Formula; Symmetry; System; Theory; Remark; Result
orthorhombic CN; Pnnm, #58; ε_biax = +1.6% in the (010) plane; RS-DDH; doubtful: the k-points may have missed a band edge, or a crossing of bands; calculated band gap 5.39 eV
tetragonal Zr₂N₂O; I4/mmm, #139; -; SevenNet-l3i5 (machine-learned potential); -; "elastic constant C44 16.09 GPa; Poisson's ratio (Hill average) 0.396; longitudinal speed of sound in a polycrystal 6.704 km/s; transverse speed of sound in a polycrystal 2.786 km/s; elastic Debye temperature 356.0 K"
triclinic BeCdZn₄S₂TeSe₃; P1, #1; -; r²SCAN+D3(BJ); -; hole mass (harmonic mean over directions) 0.347 m_e
monoclinic Fr₂Ga₂P₂O; C2/m, #12; with the lattice vectors of Fr₂Ga₂As₂O; HSE06 hybrid DFT; without LO-TO splitting; highest zone-center phonon 602 cm⁻¹
monoclinic BeZn₄Se₄Te; Cm, #8; -; DFT (PBEsol); -; calculated band gap 1.30 eV
tetragonal MgAu₂Al; P4/mmm, #123; -; r2SCAN meta-GGA; -; volume 16.8 Å³ per atom
YLiO2; P63/mmc; -; MACE-MPA-0 (machine-learned potential); -; bulk modulus 92 GPa
tetragonal ordered Mg₀.₅Zn₀.₅SiP₂; I4̄, #82; -; DFT (PBEsol); doubtful; static dielectric constant 12.0
monoclinic Mg₂Sn₂GeO₈; C2, #5; -; HSE06 hybrid DFT; -; calculated smallest direct gap 4.577 eV
tetragonal GdSnC; P4/nmm, #129; with the lattice vectors of GdSnO; DFT (PBEsol); -; lowest optical phonon at the zone centre (negative if imaginary) 58.15 cm⁻¹
tetragonal Y₄HfRu; P4/mmm, #123; -; r²SCAN+rVV10; -; density of states within about 0.2 eV of the Fermi level 1.050 states/eV per atom
monoclinic VZr₂Se₂S₄; C2/m, #12; -; r²SCAN+D3(BJ); -; "mean distance from S to its 3 nearest neighbours 2.500 Å; mean distance from Se to its 3 nearest neighbours 2.637 Å"
monoclinic IrPtAg₂Cu₆; Pm, #6; -; r2SCAN meta-GGA; -; formation energy 0.06 eV per atom
monoclinic ordered Cs₁.₅Rb₀.₅AuP; Pm, #6; ε_biax = -3% in the (001) plane; r2SCAN meta-GGA; -; "lattice constant a 6.301 Å; lattice constant b 6.447 Å; lattice constant c 6.996 Å; density 5.802 g/cm³; mean distance to the nearest neighbour 3.006 Å; shortest distance from P to its first shell of neighbours 2.402 Å"
tetragonal ordered Al₀.₅In₀.₅O; I4mm, #107; under uniaxial strain of +2% in the [110] direction; r²SCAN+D4; -; volume 15.1 Å³ per atom
RbK2TlBr4; P2/m; +1.2% biaxial strain in the (001) plane; r2SCAN meta-GGA; -; volume 38.0 Å³ per atom
tetragonal ZrTi₂Ru; P4mm, #99; -; DFT (PBEsol); -; "lowest optical phonon at the zone centre (negative if imaginary) 132.4 cm⁻¹; resistivity from phonons at 300 K (in the basal plane) 49.39 μΩ cm; resistivity from phonons at 300 K (along c) 85.25 μΩ cm; electron-phonon coupling constant λ 1.101; electrons' mean free path at 300 K 1.793 nm"
orthorhombic CaPtGe; Imm2, #44; -; DFT (PBEsol); -; bulk modulus 99 GPa
La2BiO2; I4/mmm; -1.6% biaxial strain in the (001) plane; DFT (PBEsol); -; volume 22.4 Å³ per atom
trigonal In₃P₂As; P3̄m1, #164; under uniaxial strain of +1% in the [0001] direction; optB88-vdW; -; volume 22.4 Å³ per atom
orthorhombic ordered Si₀.₅Ge₀.₁₂₅Sn₀.₃₇₅; Amm2, #38; -; DFT-LDA; -; lowest optical phonon at the zone centre (negative if imaginary) 55.85 cm⁻¹
orthorhombic CuIrNi₂Al₄; Pmm2, #25; -; HSE06 hybrid DFT; -; calculated band gap 0.00 eV
Ga2Se2S3; C2/m; -; r²SCAN+D3(BJ); -; "mean distance from Se to its nearest neighbour 2.330 Å; mean distance from S to its nearest neighbour 2.399 Å"
trigonal LuZrSbO₆; P312, #149; -; SevenNet-0 (machine-learned potential); -; formation energy -2.70 eV per atom